Relaxed structures from a DFT study of Si substituting for Hf at the (-111) twin boundary in monoclinic HfO2

They can include metastable forms and reference structures, such as a clean host or a free molecule. Learned potentials proposed many of the starting structures, and made any amorphous part.

A slab (Hf119O240Si), relaxed in r2SCAN:
360
Lattice="10.2331 -6.5272 0 9.9524 6.5272 0 0 0 43.8" pbc="T T F"
O 8.713 -4.089 6.5
O 5.208 2.438 6.5
O 11.937 2.438 6.5
O 11.685 -3.24 6.944
O 8.18 3.287 6.944
O 14.909 3.287 6.944
O 3.475 0.104 7.053
O 10.203 0.104 7.053
O 16.932 0.104 7.053
Hf 6.961 -4.193 7.392
Hf 13.689 -4.193 7.392
O 7.109 -2.081 7.431
O 13.837 -2.081 7.431
Hf 10.185 2.335 7.392
O 10.333 4.446 7.431
O 9.997 -6.234 7.639
O 6.492 0.294 7.639
O 13.221 0.294 7.639
Hf 5.116 -1.296 7.66
Hf 11.844 -1.296 7.66
Hf 8.34 5.231 7.66
Hf 10.077 -4.177 7.918
Hf 1.692 -0.586 7.947
Hf 8.421 -0.586 7.947
Hf 15.149 -0.586 7.947
Hf 6.572 2.35 7.918
Hf 13.3 2.35 7.918
O 9.879 -2.029 8.445
O 16.608 -2.029 8.445
O 13.103 4.498 8.445
O 12.083 -5.132 8.649
O 8.579 1.395 8.649
O 15.307 1.395 8.649
O 8.15 -4.309 8.988
O 4.646 2.219 8.988
O 11.374 2.219 8.988
O 5.353 -1.569 9.622
O 12.082 -1.569 9.622
O 8.577 4.958 9.622
O 1.402 -0.857 10.002
O 8.131 -0.857 10.002
O 14.859 -0.857 10.002
O 10.336 -3.958 10.227
O 6.832 2.569 10.227
O 13.56 2.569 10.227
Hf 3.396 -1.783 10.547
Hf 10.125 -1.783 10.547
Hf 16.853 -1.783 10.547
O 3.573 0.262 10.697
O 10.301 0.262 10.697
O 17.03 0.262 10.697
Hf 11.856 -5.327 10.775
Hf 8.352 1.2 10.775
Hf 15.08 1.2 10.775
Hf 8.382 -4.702 10.976
Hf 4.878 1.826 10.976
Hf 11.606 1.826 10.976
O 6.434 -3.788 11.091
O 13.162 -3.788 11.091
O 9.658 2.739 11.091
Hf 6.634 -1.769 11.248
Hf 13.363 -1.769 11.248
Hf 9.858 4.758 11.248
O 9.89 -6.11 11.546
O 6.385 0.417 11.546
O 13.114 0.417 11.546
O 8.605 -2.669 11.755
O 15.334 -2.669 11.755
O 11.829 3.858 11.755
O 4.704 -1.906 12.115
O 11.432 -1.906 12.115
O 7.928 4.622 12.115
O 1.829 0.771 12.797
O 8.558 0.771 12.797
O 15.286 0.771 12.797
O 8.141 -4.959 13.172
O 4.637 1.568 13.172
O 11.365 1.568 13.172
O 6.869 -1.539 13.376
O 13.597 -1.539 13.376
O 10.093 4.988 13.376
Hf 10.131 -5.865 13.687
Hf 6.627 0.662 13.687
Hf 13.355 0.662 13.687
O 10.312 -3.834 13.813
O 6.807 2.693 13.813
O 13.536 2.693 13.813
Hf 8.372 -2.951 13.957
Hf 15.1 -2.951 13.957
Hf 11.596 3.576 13.957
Hf 4.891 -2.288 14.123
Hf 11.619 -2.288 14.123
Hf 8.115 4.239 14.123
O 2.938 -1.39 14.259
O 9.666 -1.39 14.259
O 16.395 -1.39 14.259
Hf 3.123 0.649 14.374
Hf 9.852 0.649 14.374
Hf 16.58 0.649 14.374
O 6.399 -3.687 14.692
O 13.127 -3.687 14.692
O 9.623 2.84 14.692
O 5.116 -0.278 14.897
O 11.844 -0.278 14.897
O 18.572 -0.278 14.897
O 1.185 0.571 15.275
O 7.914 0.571 15.275
O 14.642 0.572 15.275
O 8.57 -3.398 15.949
O 5.065 3.129 15.949
O 11.794 3.129 15.949
O 4.652 -2.59 16.305
O 11.38 -2.59 16.305
O 7.876 3.937 16.304
O 3.369 0.872 16.529
O 10.098 0.872 16.529
O 16.826 0.872 16.529
Hf 6.634 -3.472 16.856
Hf 13.362 -3.472 16.856
O 6.846 -1.436 16.879
O 13.574 -1.436 16.878
Hf 9.858 3.055 16.856
O 10.07 5.092 16.878
Hf 4.889 -0.568 17.071
Hf 11.618 -0.568 17.071
Hf 18.346 -0.568 17.07
Hf 1.399 0.113 17.264
Hf 8.127 0.113 17.264
Hf 14.856 0.113 17.264
O 9.663 -5.533 17.443
O 6.158 0.994 17.443
O 12.886 0.995 17.443
Hf 9.867 -3.487 17.514
Hf 6.363 3.04 17.514
Hf 13.091 3.041 17.515
O 2.915 -1.298 17.785
O 9.643 -1.298 17.785
O 16.371 -1.298 17.784
O 11.842 -4.385 18.087
O 8.337 2.142 18.087
O 15.065 2.142 18.087
O 7.908 -3.537 18.466
O 14.636 -3.537 18.466
O 11.132 2.991 18.467
O 5.135 -1.231 19.011
O 11.864 -1.232 19.01
O 8.359 5.295 19.009
O 1.187 -0.204 19.406
O 7.916 -0.203 19.406
O 14.644 -0.203 19.405
O 10.11 -3.277 19.645
O 6.606 3.251 19.645
O 13.333 3.251 19.646
Hf 3.102 -1.091 19.947
Hf 9.831 -1.092 19.946
Hf 16.558 -1.092 19.945
O 3.306 0.975 20.038
O 10.035 0.975 20.037
O 16.763 0.975 20.037
Hf 11.551 -4.691 20.229
Hf 8.046 1.836 20.228
Hf 14.775 1.837 20.229
Hf 8.249 -4.098 20.44
Hf 4.745 2.429 20.441
Hf 11.473 2.428 20.441
Hf 6.367 -1.136 20.606
Hf 13.095 -1.137 20.605
Hf 9.59 5.391 20.605
O 9.72 -5.59 20.759
O 6.215 0.937 20.757
O 12.944 0.937 20.757
O 6.294 -3.293 20.891
O 13.023 -3.294 20.892
O 9.519 3.233 20.891
O 8.395 -1.942 21.205
O 15.123 -1.942 21.205
O 11.618 4.59 21.212
O 4.421 -0.934 21.434
O 11.149 -0.935 21.433
O 17.876 -0.935 21.431
O 11.061 -3.909 22.239
O 7.556 2.617 22.238
O 14.285 2.617 22.238
O 8.176 -4.532 22.599
O 4.672 1.995 22.6
O 11.4 1.994 22.598
O 6.312 -1.443 22.825
O 13.04 -1.444 22.825
O 9.532 5.083 22.824
O 2.565 0.714 23.032
O 9.292 0.713 23.033
O 16.02 0.714 23.032
Hf 6.242 -3.653 23.08
Hf 12.97 -3.653 23.081
Hf 9.465 2.873 23.079
Hf 4.571 -0.094 23.294
Hf 11.299 -0.095 23.293
Hf 18.028 -0.094 23.29
Hf 1.36 -0.786 23.687
Hf 8.088 -0.785 23.695
Hf 14.816 -0.785 23.694
Hf 9.792 -3.695 23.806
O 3.28 -1.654 23.789
O 10.007 -1.654 23.788
O 16.735 -1.654 23.787
Hf 6.287 2.832 23.806
Hf 13.017 2.831 23.804
O 10.009 -5.856 24.138
O 6.504 0.671 24.143
O 13.231 0.67 24.142
O 7.807 -2.803 24.391
O 14.535 -2.803 24.392
O 11.031 3.724 24.386
O 11.754 -3.607 24.707
O 8.25 2.918 24.704
O 14.979 2.919 24.705
O 17.757 0.346 25.348
O 4.301 0.346 25.354
O 11.028 0.344 25.354
O 1.521 -0.482 25.731
O 8.25 -0.482 25.737
O 14.977 -0.484 25.737
O 9.559 -3.906 25.977
O 6.055 2.622 25.978
O 12.782 2.623 25.974
Hf 9.744 -6.094 26.258
Hf 6.237 0.435 26.265
Hf 12.962 0.433 26.265
O 6.08 -1.602 26.401
O 12.808 -1.604 26.406
O 9.303 4.922 26.398
Hf 8.03 -2.523 26.54
Hf 14.754 -2.526 26.539
Hf 11.253 4.002 26.529
Hf 11.513 -3.17 26.71
Hf 8.012 3.356 26.706
Hf 14.738 3.362 26.705
O 6.728 -4.053 26.87
O 13.456 -4.055 26.866
O 9.953 2.472 26.864
Hf 3.038 0.442 26.961
Hf 9.769 0.44 26.965
Hf 16.497 0.445 26.955
O 10.005 -1.752 27.283
O 16.732 -1.753 27.281
O 3.276 -1.748 27.276
O 11.281 -5.195 27.472
O 7.777 1.333 27.475
O 14.503 1.339 27.465
O 18.42 0.563 27.844
O 4.962 0.569 27.857
O 11.689 0.563 27.857
O 7.827 -2.095 28.533
O 14.556 -2.107 28.54
O 11.057 4.428 28.523
O 5.017 -2.897 28.903
O 11.755 -2.908 28.904
O 8.248 3.619 28.901
O 2.796 0.22 29.109
O 9.524 0.211 29.116
O 16.248 0.213 29.099
Hf 9.763 -1.98 29.435
Hf 16.489 -1.983 29.413
Hf 12.988 4.545 29.424
O 9.585 -4.013 29.57
O 6.075 2.519 29.587
O 12.798 2.512 29.583
Hf 11.526 -4.914 29.688
Hf 8.02 1.615 29.683
Hf 14.743 1.615 29.667
Hf 18.226 0.964 29.842
O 13.441 0.052 29.944
Hf 11.504 0.936 29.868
Hf 4.772 0.956 29.857
O 10.215 -6.465 29.961
O 6.709 0.064 29.968
Hf 6.53 -1.968 30.112
Hf 13.243 -1.97 30.115
Hf 9.765 4.555 30.099
O 6.765 -4.169 30.422
O 13.51 -4.165 30.445
O 10.009 2.35 30.442
O 11.273 -1.069 30.64
O 17.996 -1.051 30.602
O 4.541 -1.041 30.631
O 8.461 -1.847 31.003
O 15.187 -1.822 31.015
O 11.688 4.708 30.985
O 11.364 -4.555 31.706
O 14.555 1.939 31.675
O 7.837 1.961 31.69
O 8.526 -5.294 32.024
O 11.755 1.171 32.08
O 4.999 1.257 32.094
O 6.278 -2.233 32.236
O 13.027 -2.213 32.248
O 9.517 4.314 32.225
Hf 13.289 -4.374 32.591
Hf 9.745 2.105 32.577
Hf 16.46 2.122 32.565
O 16.302 0.108 32.702
Hf 4.786 -0.808 32.827
Hf 18.26 -0.804 32.754
O 2.85 0.125 32.758
O 9.579 0.087 32.761
Hf 11.537 -0.824 32.9
Hf 8.255 -1.448 33.019
Hf 15.015 -1.435 32.984
O 13.411 4.15 33.05
Hf 11.488 5.091 33.007
O 10.215 -2.386 33.108
O 6.723 4.175 33.098
Hf 10.028 -4.422 33.255
Hf 6.532 2.124 33.282
Hf 13.252 2.117 33.251
O 6.734 -0.105 33.556
O 9.977 6.458 33.57
O 13.546 -0.137 33.697
O 8.029 -3.509 33.79
O 11.229 3.057 33.774
O 14.797 -3.362 33.889
O 12.001 -4.17 34.204
O 8.466 2.31 34.184
O 15.154 2.367 34.156
O 18.038 -0.306 34.692
O 4.551 -0.534 34.834
O 11.285 -0.433 34.873
O 11.67 5.294 35.143
O 8.447 -1.334 35.153
O 9.78 -4.687 35.349
O 6.24 1.753 35.296
O 12.924 1.884 35.297
O 15.703 -1.003 35.675
Hf 8.294 -3.279 35.844
Hf 11.478 3.296 35.847
Hf 9.7 6.219 35.814
Hf 6.454 -0.371 35.903
Hf 15.178 -3.234 36.03
Si 17.055 -0.063 36.014
Hf 13.173 -0.208 36.087
O 16.813 1.583 36.1
O 9.573 4.171 36.127
Hf 11.801 -3.903 36.152
O 13.266 -2.281 36.185
Hf 8.212 2.499 36.207
Hf 14.829 2.613 36.169
O 6.436 -2.453 36.329
Hf 10.047 -0.357 36.433
Hf 3.336 -0.319 36.412
O 3.535 1.819 36.409
O 10.237 1.771 36.427
O 10.094 -2.578 36.732
O 1.33 0.662 36.831
O 13.243 4.021 36.751
O 8.076 0.533 36.855
O 18.293 -0.28 37.059
O 14.408 0.983 37.123
O 6.642 3.423 37.059
O 5.086 -0.247 37.304
O 11.743 -0.277 37.409

A slab (Hf119O240Si), relaxed in r2SCAN:
360
Lattice="10.2331 -6.5272 0 9.9524 6.5272 0 0 0 43.8" pbc="T T F"
O 8.713 -4.092 6.502
O 5.208 2.435 6.502
O 11.937 2.435 6.502
O 11.685 -3.244 6.947
O 8.181 3.283 6.947
O 14.909 3.283 6.947
O 3.475 0.1 7.055
O 10.204 0.1 7.055
O 16.932 0.1 7.055
Hf 6.961 -4.196 7.394
Hf 13.69 -4.196 7.394
O 7.109 -2.085 7.433
O 13.838 -2.085 7.434
Hf 10.185 2.331 7.394
O 10.333 4.442 7.434
O 9.997 -6.237 7.641
O 6.493 0.29 7.641
O 13.221 0.29 7.641
Hf 5.116 -1.3 7.662
Hf 11.845 -1.3 7.662
Hf 8.34 5.227 7.662
Hf 10.077 -4.181 7.921
Hf 1.692 -0.59 7.949
Hf 8.421 -0.59 7.949
Hf 15.149 -0.59 7.949
Hf 6.572 2.346 7.921
Hf 13.301 2.346 7.921
O 9.879 -2.033 8.447
O 16.608 -2.033 8.447
O 13.103 4.494 8.447
O 12.083 -5.136 8.651
O 8.579 1.391 8.651
O 15.307 1.391 8.651
O 8.151 -4.313 8.991
O 4.646 2.215 8.991
O 11.375 2.215 8.991
O 5.354 -1.573 9.624
O 12.082 -1.573 9.624
O 8.578 4.954 9.624
O 1.403 -0.86 10.004
O 8.131 -0.86 10.004
O 14.86 -0.86 10.004
O 10.337 -3.962 10.229
O 6.832 2.566 10.229
O 13.561 2.566 10.229
Hf 3.396 -1.787 10.549
Hf 10.125 -1.787 10.549
Hf 16.853 -1.787 10.55
O 3.573 0.258 10.698
O 10.302 0.258 10.698
O 17.03 0.258 10.698
Hf 11.857 -5.331 10.777
Hf 8.352 1.196 10.777
Hf 15.081 1.196 10.777
Hf 8.383 -4.705 10.978
Hf 4.878 1.822 10.978
Hf 11.607 1.822 10.978
O 6.434 -3.792 11.093
O 13.163 -3.792 11.093
O 9.658 2.736 11.093
Hf 6.635 -1.772 11.25
Hf 13.363 -1.772 11.25
Hf 9.858 4.755 11.25
O 9.89 -6.114 11.548
O 6.386 0.413 11.548
O 13.114 0.413 11.548
O 8.606 -2.673 11.757
O 15.334 -2.673 11.757
O 11.83 3.854 11.757
O 4.704 -1.909 12.117
O 11.433 -1.909 12.117
O 7.928 4.618 12.117
O 1.83 0.767 12.799
O 8.558 0.767 12.799
O 15.287 0.767 12.799
O 8.142 -4.963 13.174
O 4.637 1.564 13.174
O 11.366 1.564 13.174
O 6.869 -1.543 13.378
O 13.598 -1.543 13.378
O 10.093 4.984 13.378
Hf 10.132 -5.869 13.689
Hf 6.627 0.658 13.689
Hf 13.356 0.658 13.689
O 10.313 -3.838 13.814
O 6.808 2.689 13.814
O 13.536 2.689 13.814
Hf 8.372 -2.955 13.959
Hf 15.101 -2.955 13.959
Hf 11.596 3.572 13.959
Hf 4.891 -2.292 14.125
Hf 11.62 -2.292 14.125
Hf 8.115 4.236 14.125
O 2.938 -1.393 14.261
O 9.667 -1.393 14.261
O 16.395 -1.393 14.262
Hf 3.124 0.645 14.376
Hf 9.852 0.645 14.376
Hf 16.581 0.645 14.376
O 6.4 -3.691 14.694
O 13.128 -3.691 14.694
O 9.623 2.836 14.694
O 5.116 -0.282 14.899
O 11.844 -0.281 14.898
O 18.573 -0.282 14.899
O 1.186 0.568 15.277
O 7.914 0.568 15.277
O 14.643 0.568 15.277
O 8.571 -3.403 15.95
O 5.066 3.124 15.951
O 11.795 3.124 15.95
O 4.652 -2.595 16.306
O 11.381 -2.595 16.306
O 7.876 3.933 16.307
O 3.37 0.868 16.531
O 10.098 0.868 16.531
O 16.827 0.867 16.531
Hf 6.635 -3.476 16.858
Hf 13.363 -3.476 16.858
O 6.846 -1.44 16.879
O 13.575 -1.44 16.878
Hf 9.858 3.051 16.858
O 10.07 5.088 16.88
Hf 4.89 -0.572 17.073
Hf 11.618 -0.572 17.072
Hf 18.347 -0.572 17.073
Hf 1.4 0.108 17.266
Hf 8.127 0.109 17.265
Hf 14.857 0.108 17.266
O 9.663 -5.537 17.445
O 6.158 0.99 17.445
O 12.887 0.99 17.445
Hf 9.868 -3.491 17.516
Hf 6.363 3.037 17.517
Hf 13.092 3.036 17.516
O 2.916 -1.302 17.787
O 9.643 -1.302 17.785
O 16.372 -1.302 17.787
O 11.843 -4.39 18.089
O 8.337 2.139 18.09
O 15.066 2.137 18.089
O 7.909 -3.541 18.468
O 14.637 -3.54 18.469
O 11.132 2.987 18.467
O 5.137 -1.237 19.011
O 11.865 -1.237 19.01
O 8.36 5.291 19.012
O 1.189 -0.208 19.407
O 7.916 -0.208 19.407
O 14.644 -0.209 19.407
O 10.111 -3.282 19.646
O 6.604 3.247 19.649
O 13.335 3.245 19.647
Hf 3.103 -1.097 19.948
Hf 9.83 -1.097 19.946
Hf 16.559 -1.096 19.949
O 3.308 0.97 20.038
O 10.035 0.971 20.037
O 16.764 0.971 20.038
Hf 11.552 -4.695 20.231
Hf 8.047 1.832 20.231
Hf 14.775 1.832 20.231
Hf 8.251 -4.103 20.442
Hf 4.745 2.423 20.443
Hf 11.473 2.424 20.441
Hf 6.368 -1.142 20.607
Hf 13.095 -1.142 20.607
Hf 9.592 5.386 20.607
O 9.721 -5.595 20.759
O 6.216 0.932 20.758
O 12.944 0.932 20.76
O 6.295 -3.299 20.893
O 13.025 -3.299 20.893
O 9.519 3.229 20.892
O 8.395 -1.948 21.204
O 15.124 -1.939 21.217
O 11.619 4.58 21.207
O 4.422 -0.94 21.435
O 11.148 -0.94 21.431
O 17.879 -0.938 21.434
O 11.061 -3.915 22.241
O 7.556 2.614 22.239
O 14.286 2.613 22.239
O 8.178 -4.536 22.601
O 4.672 1.988 22.6
O 11.399 1.991 22.599
O 6.314 -1.448 22.826
O 13.036 -1.45 22.826
O 9.536 5.08 22.825
O 2.565 0.708 23.035
O 9.29 0.708 23.029
O 16.023 0.709 23.033
Hf 6.244 -3.658 23.081
Hf 12.97 -3.659 23.083
Hf 9.465 2.869 23.081
Hf 4.571 -0.1 23.294
Hf 11.299 -0.099 23.29
Hf 18.03 -0.099 23.294
Hf 1.359 -0.789 23.697
Hf 8.089 -0.79 23.696
Hf 14.819 -0.792 23.685
Hf 9.793 -3.7 23.809
O 3.279 -1.658 23.789
O 10.007 -1.659 23.787
O 16.739 -1.659 23.79
Hf 6.289 2.826 23.806
Hf 13.016 2.828 23.804
O 10.009 -5.861 24.145
O 6.503 0.665 24.144
O 13.233 0.667 24.134
O 7.809 -2.808 24.395
O 14.537 -2.809 24.387
O 11.03 3.721 24.39
O 11.754 -3.614 24.709
O 8.25 2.912 24.706
O 14.979 2.918 24.704
O 11.026 0.342 25.345
O 4.301 0.338 25.356
O 17.76 0.342 25.354
O 1.522 -0.487 25.739
O 8.251 -0.488 25.739
O 14.977 -0.487 25.729
O 9.562 -3.911 25.982
O 6.054 2.617 25.977
O 12.783 2.618 25.973
Hf 9.744 -6.098 26.269
Hf 6.236 0.43 26.266
Hf 12.967 0.428 26.252
O 6.085 -1.607 26.407
O 12.806 -1.61 26.396
O 9.302 4.919 26.4
Hf 8.031 -2.53 26.544
Hf 14.755 -2.528 26.533
Hf 11.252 3.996 26.538
Hf 11.517 -3.175 26.713
Hf 8.007 3.357 26.708
Hf 14.742 3.356 26.704
O 6.731 -4.058 26.867
O 13.457 -4.061 26.864
O 9.95 2.468 26.869
Hf 3.041 0.437 26.965
Hf 9.768 0.437 26.959
Hf 16.5 0.437 26.958
O 3.279 -1.757 27.28
O 10.005 -1.759 27.289
O 16.725 -1.752 27.276
O 11.284 -5.199 27.481
O 7.774 1.331 27.475
O 14.509 1.332 27.459
O 11.688 0.553 27.834
O 4.962 0.56 27.858
O 18.421 0.563 27.857
O 7.833 -2.118 28.547
O 14.548 -2.11 28.526
O 11.054 4.429 28.529
O 5.033 -2.905 28.901
O 11.757 -2.915 28.914
O 8.23 3.63 28.895
O 2.803 0.202 29.116
O 9.524 0.206 29.109
O 16.255 0.212 29.111
Hf 9.764 -1.988 29.438
Hf 16.479 -1.986 29.425
Hf 12.995 4.539 29.421
O 9.593 -4.018 29.616
O 6.071 2.506 29.582
O 12.795 2.513 29.552
Hf 11.532 -4.922 29.69
Hf 8.002 1.614 29.677
Hf 14.75 1.614 29.655
Hf 11.499 0.947 29.834
O 10.218 -6.477 29.945
O 6.712 0.045 29.95
O 13.435 0.062 29.926
Hf 4.781 0.934 29.865
Hf 18.237 0.939 29.867
Hf 6.545 -1.983 30.131
Hf 13.262 -1.97 30.116
Hf 9.744 4.558 30.1
O 6.81 -4.17 30.444
O 9.964 2.364 30.388
O 13.515 -4.194 30.452
O 4.553 -1.071 30.649
O 11.276 -1.057 30.64
O 17.993 -1.069 30.643
O 8.472 -1.806 31.018
O 15.173 -1.849 30.983
O 11.687 4.698 30.992
O 14.597 2.049 31.634
O 11.367 -4.646 31.72
O 7.819 1.928 31.714
O 11.641 1.257 31.995
O 8.54 -5.356 32.069
O 5.045 1.198 32.092
O 9.511 4.291 32.235
O 12.987 -2.299 32.255
O 6.337 -2.195 32.298
Hf 9.76 2.117 32.505
Hf 13.301 -4.411 32.589
Hf 16.482 2.088 32.579
Hf 4.815 -0.822 32.85
Hf 11.535 -0.813 32.828
O 2.88 0.1 32.835
O 16.313 0.088 32.775
Hf 18.235 -0.847 32.857
O 9.589 0.088 32.885
Hf 14.922 -1.422 33.002
Hf 11.528 5.06 32.992
O 10.183 -2.423 33.065
Hf 8.285 -1.475 33.052
O 13.456 0.014 33.078
O 6.683 4.15 33.113
O 13.45 4.153 33.053
Hf 13.263 2.071 33.189
Hf 10.059 -4.453 33.265
Hf 6.532 2.123 33.354
O 9.998 6.389 33.616
O 6.783 -0.045 33.736
O 8.04 -3.6 33.838
O 14.794 -3.518 33.834
O 11.28 3.043 33.764
O 8.521 2.336 34.149
O 11.993 -4.145 34.219
O 15.18 2.293 34.167
O 11.447 -0.688 34.898
O 4.654 -0.611 34.878
O 18.095 -0.585 34.903
O 14.579 -1.237 35.013
O 8.418 -1.485 35.195
O 11.755 5.226 35.184
O 12.972 1.686 35.26
O 9.817 -4.808 35.361
O 6.401 2.189 35.55
Hf 11.608 3.205 35.807
Hf 9.876 6.154 35.828
Hf 8.299 -3.467 35.887
Hf 15.005 -3.008 35.89
Hf 6.501 -0.547 35.95
O 10.302 1.602 36.126
Hf 8.448 2.429 36.082
Hf 11.811 -3.989 36.196
O 3.582 1.745 36.182
Hf 14.858 2.412 36.185
Hf 13.096 -0.357 36.291
O 16.864 1.313 36.273
O 9.712 4.057 36.284
O 6.448 -2.606 36.379
Hf 10.029 -0.52 36.358
Hf 3.416 -0.299 36.41
Si 17.347 -0.304 36.388
O 10.048 -2.703 36.744
O 13.146 -2.45 36.7
O 16.472 -1.658 36.711
O 13.355 3.848 36.7
O 8.124 0.495 36.791
O 1.438 0.607 36.894
O 14.368 0.834 37.223
O 18.714 -0.207 37.268
O 5.136 -0.293 37.351
O 11.553 -0.348 37.526
